Computed values

According to DFT (r2SCAN), cubic Ba2AuAs (space group Fm-3m) has an energy of formation of -1.15 eV/atom.
At the PET-OMAD-S+D3(BJ) (machine-learned potential) level, tetradymite-type Sb2SeTe2 (space group R-3m) (+4.5% shear strain between [1-100] and [0001]) shows a lowest optical phonon at the zone centre (negative if imaginary) of 45.69 cm⁻¹.